{"formula": "Tl2Ca2SnS4", "sg": "P-3m1", "xc": "DFT-HSE06", "calculated minimum vertical gap between the valence and conduction bands [eV]": 1.99}
{"formula": "ScCrO3", "sg": "Pnma", "xc": "DFT-HSE06", "calculated minimum vertical gap between the valence and conduction bands [eV]": 4.33}
{"formula": "Ge2Os", "sg": "C2/m, monoclinic", "xc": "DFT-r2SCAN", "ρ [g cm⁻³]": 11.83, "cohesive energy (E_coh) [eV/atom]": 5.35, "total density of states (TDOS) at EF [per eV per atom]": 0.089, "expt.": "density = 11.1 g/cm³ (monoclinic, pycnometric)"}
{"formula": "CoFe2Pd", "sg": "Fm-3m, cubic", "xc": "DFT-PBE", "net magnetic moment μ [Bohr magnetons per atom]": 2.0}
{"formula": "Rb4Tl4ZnTe5", "sg": "I-4", "xc": "r2SCAN+rVV10", "ρ [g cm⁻³]": 5.23, "formation energy with respect to competing phases [meV per atom]": 104, "cohesive energy (E_coh) [eV/atom]": 2.60}
{"formula": "Rh3Th7", "sg": "P63mc, hexagonal", "xc": "DFT-r2SCAN", "ρ [g cm⁻³]": 11.76, "formation energy with respect to competing phases [meV per atom]": -1, "cohesive energy (E_coh) [eV/atom]": 6.40, "total density of states (TDOS) at EF [per eV per atom]": 1.04, "expt.": "density = 11.71 g/cm³ (D10_2, X-ray diffraction)"}
{"formula": "Hg2Se4Sn", "sg": "Pmn21, orthorhombic", "case": "temperature: 300", "xc": "Boltzmann equation in PET-MAD, on a structure that the potential relaxed and DFT didn't", "Tr(κL)/3 at 300 K (BTE, ML interatomic potential) [W/m·K]": 0.61, "average lattice thermal conductivity without isotope scattering at 300 K from the Boltzmann transport equation with a machine-learned interatomic potential [W/m·K]": 0.62, "average fractional linewidth Γ/ω at T = 300 K from the phonon BTE with an ML potential [%]": 5.2, "off-diagonal share of the lattice thermal conductivity at 300 K in an MLIP-based BTE calculation [%]": 12, "4-phonon scattering normalised by total scattering for heat-transporting modes at 300 K (phonon Boltzmann equation, MLFF) [%]": 18, "phonon MFP at 50% of cumulative κL at 300 K from the Boltzmann transport equation with an MLIP [nm]": 39.0}
{"formula": "C2CrSc", "sg": "P63/mmc, hexagonal", "xc": "DFT-PBE", "mean atomic volume [Å³/atom]": 10}
{"formula": "PtSnTe", "sg": "Pca21, orthorhombic", "xc": "DFT-HSE06", "calculated energy gap [eV]": 0.2}
{"formula": "O7S2Zn", "sg": "C2/c, monoclinic", "xc": "GW (G₀W₀@r2SCAN)", "calculated energy gap [eV]": 8.5}
{"formula": "LiSrAlF6", "sg": "P-31c", "xc": "DFT-HSE06", "calculated minimum vertical gap between the valence and conduction bands [eV]": 9.79, "expt.": "optical gap = 10.4 eV (optical absorption edge)"}
{"formula": "LiRuF4", "sg": "I41md", "xc": "a test of r2SCAN's magnetic order (no splitting calculated)", "HSE06 mean altermagnetic band splitting [eV]": 0.000}
{"formula": "HNiO4Ru", "sg": "Cc, monoclinic", "xc": "DFT-r2SCAN", "maximum atomic magnetic moment μ_max [μ_B]": 1.42, "magnetization [T]": 0.00}
{"formula": "spinel CdCr2Se4", "xc": "DFT-r2SCAN", "ρ [g cm⁻³]": 5.60, "formation energy with respect to competing phases [meV per atom]": -25, "cohesive energy (E_coh) [eV/atom]": 3.43, "expt.": "density = 5.68 g/cm³ (spinel)"}
{"formula": "Au2In3Lu3Mg", "sg": "P-62m, hexagonal", "xc": "DFT-r2SCAN", "B0 [GPa]": 81}
{"formula": "KAl2PS6", "sg": "I4cm", "xc": "DFT-r2SCAN", "heat of formation [eV/atom]": -1.0}